{"compound": "amorphous Ti30Al45N25", "system": "melt-quenched, atoms at rest", "method": "LDA + Kubo-Greenwood on PBEsol geometries", "remark": "the same calculation in r2SCAN missed its lab check on glasses; its elements have begun to separate, so it may depend on the cell's size; a learned potential made the glass", "residual dc resistivity [μΩ·cm]": 188}
{"compound": "Ti36Si24N40 in amorphous form", "system": "melt-and-quench structure, atoms held fixed", "method": "LDA + Kubo-Greenwood on PBEsol geometries", "remark": "the same calculation in r2SCAN missed its lab check on glasses; the true value may be far higher, owing to localization; glasses richer in Si come out far too low; quenched so fast that a real film may be bonded otherwise; not fully relaxed; a learned potential made the glass", "residual dc resistivity [μΩ·cm]": 299}
{"compound": "Rh (metallic rhodium)", "space_group": "Fm-3m", "system": "random substitution of rhodium by tungsten, concentration of 2.9 per 100 host sites, no thermal vibrations, isotropic average", "method": "LDA + Kubo-Greenwood on PBEsol geometries", "ρ_res [μΩ·cm]": 6.8, "residual resistivity per unit defect concentration [μΩ cm per % of sites]": 2.4}
{"compound": "amorphous Ti36Al54O10", "system": "melt-quenched, atoms at rest", "method": "LDA + Kubo-Greenwood on PBEsol geometries", "remark": "the same calculation in r2SCAN missed its lab check on glasses; a learned potential made the glass", "residual dc resistivity [μΩ·cm]": 193}
{"compound": "Al (aluminium)", "space_group": "Fm-3m", "system": "random substitution of aluminum by zinc, concentration of 25.0 per 100 host sites, no thermal vibrations, isotropic average", "method": "PBEsol + Kubo-Greenwood", "ρ_res [μΩ·cm]": 3.4, "residual resistivity per unit defect concentration [μΩ cm per % of sites]": 0.14}
{"compound": "Ti48Al12O40 in amorphous form", "system": "melt-and-quench structure, atoms held fixed", "method": "LDA + Kubo-Greenwood on PBEsol geometries", "remark": "the same calculation in r2SCAN missed its lab check on glasses; the true value may be far higher, owing to localization; a learned potential made the glass", "residual dc resistivity [μΩ·cm]": 293}
{"compound": "Ta (tantalum metal)", "space_group": "Im-3m", "system": "random substitution of tantalum by bromine, concentration of 6.0 per 100 host sites, no thermal vibrations, isotropic average", "method": "r2SCAN + Kubo-Greenwood on PBEsol geometries", "ρ_res [μΩ·cm]": 46.6, "residual resistivity per unit defect concentration [μΩ cm per % of sites]": 7.8}
{"compound": "Mo45Si30C25 in amorphous form", "system": "melt-and-quench structure, atoms held fixed", "method": "LDA + Kubo-Greenwood on PBEsol geometries", "remark": "the same calculation in r2SCAN missed its lab check on glasses; some light atoms bonded to each other; a learned potential made the glass", "residual dc resistivity [μΩ·cm]": 206}
{"compound": "Ti60Al15O25 in amorphous form", "system": "melt-and-quench structure, atoms held fixed", "method": "LDA + Kubo-Greenwood on PBEsol geometries", "remark": "the same calculation in r2SCAN missed its lab check on glasses; a learned potential made the glass", "residual dc resistivity [μΩ·cm]": 220}
{"compound": "Ru72Ta18C10 in amorphous form", "system": "melt-and-quench structure, atoms held fixed", "method": "LDA + Kubo-Greenwood on PBEsol geometries", "remark": "the same calculation in r2SCAN missed its lab check on glasses; a learned potential made the glass", "residual dc resistivity [μΩ·cm]": 123}
{"compound": "Mo (molybdenum)", "space_group": "Im-3m", "system": "random substitution of molybdenum by silver, concentration of 3.0 per 100 host sites, no thermal vibrations, isotropic average", "method": "r2SCAN + Kubo-Greenwood on PBEsol geometries", "ρ_res [μΩ·cm]": 20.9, "residual resistivity per unit defect concentration [μΩ cm per % of sites]": 7.0}
{"compound": "NiSi (nickel monosilicide)", "space_group": "Pnma", "system": "random substitution of silicon by aluminum, Si-site fraction 12%, overall site fraction 6.2/100, no phonons, direction-averaged", "method": "LDA + Kubo-Greenwood on PBEsol geometries", "remark": "over 15% unsure, as the sampled cells differ; the extrapolation to zero broadening is over 20% unsure", "ρ_res [μΩ·cm]": 14.9, "residual resistivity per unit defect concentration [μΩ cm per % of sites]": 2.4}
{"compound": "amorphous Ir48Ta12N40", "system": "melt-quenched, atoms at rest", "method": "LDA + Kubo-Greenwood on PBEsol geometries", "remark": "the same calculation in r2SCAN missed its lab check on glasses; some light atoms bonded to each other; its elements have begun to separate, so it may depend on the cell's size; not fully relaxed; a learned potential made the glass", "residual dc resistivity [μΩ·cm]": 219}
{"compound": "Ta36Al24C40 in amorphous form", "system": "melt-and-quench structure, atoms held fixed", "method": "LDA + Kubo-Greenwood on PBEsol geometries", "remark": "the same calculation in r2SCAN missed its lab check on glasses; some light atoms bonded to each other; a learned potential made the glass", "residual dc resistivity [μΩ·cm]": 219}
{"compound": "Zr3Al", "space_group": "Pm-3m", "system": "randomly located aluminum vacancy defects (V_Al), Al-site fraction 23%, overall site fraction 5.8/100, no phonons, direction-averaged", "method": "r2SCAN + Kubo-Greenwood on PBEsol geometries", "remark": "the extrapolation to zero broadening is over 20% unsure; may be somewhat high, as the method gives the perfect crystal a resistivity too", "ρ_res [μΩ·cm]": 57.3, "residual resistivity per unit defect concentration [μΩ cm per % of sites]": 9.9}
{"compound": "Ti45Si30N25 in amorphous form", "system": "melt-and-quench structure, atoms held fixed", "method": "LDA + Kubo-Greenwood on PBEsol geometries", "remark": "the same calculation in r2SCAN missed its lab check on glasses; quenched so fast that a real film may be bonded otherwise; a learned potential made the glass", "residual dc resistivity [μΩ·cm]": 210}